Hf₂Ga [I4/mcm], (3 2 1) slab; r2SCAN; surface energy: 2.13 J/m2
AgIn2AsTe2 [Cc], (22-1) surface; r²SCAN+rVV10; surface energy: 0.52 J/m2